We ran r2SCAN ΔSCF on r2SCAN+rVV10 geometries on an S atom (bonded to H and C, and to 2 Mo of the surface) of intact adsorbed EtSH on Mo(110), with half a layer of O in threefold hollows (2×1) (coverage 0.89 per nm²) (remark: not checked against measurements; at best metastable, as a reacted form is lower) and found that its core-level S 2p3/2 binding-energy shift (relative to S bonded to H and C in gaseous EtSH, after adding the adsorbate-free surface's work function) is -0.20 eV, its initial-state part of the S 2p3/2 shift (relative to S bonded to H and C in gaseous EtSH, after adding the adsorbate-free surface's work function) is 3.03 eV and its final-state (screening) part of the S 2p3/2 shift (relative to S bonded to H and C in gaseous EtSH, after adding the adsorbate-free surface's work function) is -3.23 eV. When cubic Au (Fm-3m) (under (110)[001] shear, all other stress components relaxed) is calculated with DFT-r2SCAN (remark: past the first instability in r2SCAN), the lowest vibrational frequency of a small supercell strained 10.5% in shear (rigid translations removed, imaginary shown as negative) is 0.82 THz and the lowest vibrational frequency of a small supercell strained 12.2% in shear (rigid translations removed, imaginary shown as negative) is 0.69 THz. We ran r2SCAN + harmonic transition-state theory on V_O near the a-HfO2/a-InGaZnO4 interface (0.7 Å into the amorphous HfO2 from interface 2, total charge +1, reaction: H in the O vacancy → the vacancy + H on a nearby anion) (remark: one path at one site in one model; only H's modes are counted; no tunnelling; not checked against measurements) and found that its forward H/D kinetic isotope effect at 125 °C is 1.8, its forward H/D kinetic isotope effect at 400 °C is 1.6, its reverse H/D kinetic isotope effect at 125 °C is 4.0 and its reverse H/D kinetic isotope effect at 400 °C is 2.3. When interstitial B in 4H-SiC (P63mc) (4H polytype, charge 0, spin 1/2, about Cs symmetry) is calculated with DD-PBE0 on HSE06 geometries (remark: this charge is never the stable one), the combined contribution of all boron atoms to the net spin magnetisation is 0.07 electrons, the combined contribution of all carbon atoms to the net spin magnetisation is 0.62 electrons and the combined contribution of all silicon atoms to the net spin magnetisation is 0.30 electrons. We ran r2SCAN+rVV10 on a vacuum-separated HfO2 (100) slab containing 6 cation planes and constructed from the antipolar orthorhombic structure (space group Pbca) (indexing cell 10.0 Å × 5.2 Å × 5.0 Å, HCl uptake of 1 per 26 Å² per side) (remark: not checked against measurements) and found that its ⟨dM–OH⟩ for surface μ_2-OH is 2.08 angstrom and its mean Bader charge qB of surface OH species shared by 2 metal centres is -0.66 e. When the etch step *AlCl + *Cl → AlCl2(g) (the Al is an adatom, and takes Cl from the terrace) on RuAl(110) with 6.0 Cl per square nanometre adsorbed on its terrace (A = 1.00 nm² per surface cell) is calculated with transition-state theory on r2SCAN+rVV10 (remark: not checked against measurements; its electronic state is in doubt; r2SCAN+rVV10's magnetism here may be an artefact; the products lie above the transition state), the log10 of the first-order rate constant k (s⁻¹) for crossing the barrier at 25 °C is 8.2, the log10 of the first-order rate constant k (s⁻¹) for crossing the barrier at 250 °C is 10.2 and the log10 of the first-order rate constant k (s⁻¹) for crossing the barrier at 600 °C is 11.3. We ran transition-state theory on r2SCAN+rVV10 on the reaction HfCp(NMe2)3 → C11H22HfN3* + H* (by C-H scission; HfCp(NMe2)3 = (cyclopentadienyl)tris(dimethylamido)hafnium) at a full inhibitor layer of ethanethiol (bound by EtSH → C2H5S* + ½ H2; 6.3 per nm²) on bare Ru(0001) surface (at a gas pressure of 10 Pa, in a 1.57 nm² simulation cell) (remark: not checked against measurements; an unconfirmed saddle; with estimated vibrations) and found that its Arrhenius activation energy Ea with the adsorbed state as initial state, T = 250 °C is 2.58 eV, its log10 of the frequency factor for reaction of the adsorbed molecule in s⁻¹ at 250 °C is 8.4, its log10[k(250 °C)/s⁻¹] for the adsorbed precursor state reacting is -16.5 and its log10 of the reactive uptake coefficient at 250 °C is -29.7. When the reaction Hf(NMe2)4 → C8H23HfN4* + H* (by C-H scission; Hf(NMe2)4 = tetrakis(dimethylamido)hafnium) at a full inhibitor layer of trichloro(propyl)silane (bound by Si(nPr)Cl3 → SiC3H7Cl2* + Cl*; 2.0 per nm²), less one molecule per cell, on bare Cu(111) surface (at a gas pressure of 10 Pa, in a 1.48 nm² simulation cell) is calculated with transition-state theory on rev-vdW-DF2//r2SCAN+rVV10 (remark: not checked against measurements; assumes that the H is carried off; the inhibitors move aside, over an unknown barrier; with estimated vibrations), the log10 of the net rate per site in s⁻¹ at 150 °C, ignoring competing reactions is -0.7, the log10 of the net rate per site in s⁻¹ at 250 °C, ignoring competing reactions is -1.6 and the log10 of the net rate per site in s⁻¹ at 350 °C, ignoring competing reactions is -2.2. We ran PBEsol (partly with r2SCAN force constants) + T-matrix and Boltzmann transport on Mo on the Al site in α-Al2O3 (R-3c) (1E20 defects/cc, defect charge +3, free-carrier scattering off) (remark: the same calculation in r2SCAN missed its lab check on dopants that give free carriers; the defect's scattering is probably a little low; may not be converged in the phonon mesh) and found that its lattice thermal conductivity perpendicular to the c axis at room temperature is 24.3 W m-1 K-1 and its lattice thermal conductivity along the c axis at room temperature is 24.5 W m-1 K-1. When TiO2 (rutile) ((100) film at -2% biaxial strain, space group Pnnm) is calculated with DFT (LDA) (remark: not checked against measurements), the total-energy difference (strained minus stress-free cell) is 23.8 meV per formula unit and the average biaxial stress (+ tensile, − compressive) is -6.4 GPa. When a Zn atom (bonded to 4 O at 1.91 to 2.02 Å) (the 3rd highest in coupling of 3 such) in amorphous Ga-Zn-O with Ga:Zn = 1:5 (pristine structure from quench run 1) is calculated with DFT-r2SCAN (remark: such values missed their lab check; a learned potential made the glass), the ⁶⁷Zn quadrupolar coupling constant C_Q is -19.8 MHz and the EFG tensor asymmetry is 0.61. When Ta on the Ga site in GaSb is calculated with DD-RSH-CAM, the minimum Ta–Sb interatomic distance in charge state 0 is 2.70 angstrom, the distance of the Ta atom from the lattice site, charge 0 is 0.08 angstrom, the minimum Ta–Ga interatomic distance in charge state -4 is 2.61 angstrom and the distance of the Ta atom from the lattice site, charge -4 is 1.10 angstrom.